When Lu2AsTe in R3m is calculated with r²SCAN+SOC, the volume is 25.1 Å³/atom.

We ran LDA (VWN) on BaLa2Cu in P4mm and found that its calculated band gap is 0.00 eV.

When In5GaN6 in P2/m is calculated with TASK, the calculated smallest direct gap is 1.237 eV.

Measurements on Al0.25Ga0.25In0.5P (alloy, F-43m) find a band gap of 2.25 eV (disordered alloy, at direct-indirect crossover composition). We ran r²SCAN0 on In2GaAlP4 in P-4m2, tetragonal and found that its calculated band gap is 3.03 eV.

We ran GW (G0W0@HSE06) on B2NP in R3m (+1.5% biaxial strain in the (10-10) plane) and found that its calculated smallest direct gap is 2.517 eV.

We ran WC on AgHI2 in I4/mcm (remark: doubtful) and found that its hole mass (harmonic mean over directions) is 1.189 m_e.

When Ti4TaCo3 in P4/mmm (-0.8% uniaxial strain along [110]) is calculated with EAM (force field) (remark: without LO-TO splitting), the highest zone-center phonon frequency is 265 cm-1.

We ran DFT (PBEsol) on Sr4BiMoH4 in Cmmm, orthorhombic and found that its volume is 22.3 Å³/atom.

When NbWCuAl3 in R3m is calculated with PET-OMAD-S (machine-learned potential), the shear modulus (Hill average) is 100.2 GPa, the Young's modulus (Hill average) is 249.8 GPa, the elastic constant C11 is 290.4 GPa, the elastic constant C12 is 91.14 GPa, the elastic constant C13 is 94.05 GPa and the elastic constant C33 is 345.5 GPa.

We ran DFT (PBEsol) on InGaSbAs in Pm, monoclinic and found that its volume is 28.4 Å³/atom.

When P2Te5 in Fdd2 is calculated with r2SCAN meta-GGA (remark: doubtful: it relaxed to a cell whose proportions differ from the given one's by over 8%), the hole mass (harmonic mean over directions) is 1.169 m_e.

Experimentally, unstrained Ti2InN (Cr2AlC type, P63/mmc) has a band gap of 0 eV (a metal, no gap). We ran r²SCAN+SOC on Ti2InN in R-3m, rhombohedral (in the Hf2InN lattice) and found that its calculated band gap is 0.00 eV.

When Ag3BiS2Te2 in C2 is calculated with DFT (PBEsol), the formation energy is -0.01 eV/atom.

When SrCa2PbTeSe3 in Pm, monoclinic is calculated with DFT (PBEsol), the lowest optical phonon at the zone centre (negative if imaginary) is 40.09 cm⁻¹.

When KHfO3 in C2/m is calculated with vdW-DF-cx, the calculated band gap is 3.38 eV.

We ran DFT (PBEsol) on Zr2VB4 in Immm, orthorhombic (-1.2% (001) biaxial strain) and found that its density of states within about 0.2 eV of the Fermi level is 0.405 states/eV per atom, its energy relative to the unstrained cell is 3.964 meV/atom and its mean in-plane stress, positive in tension is -4.979 GPa.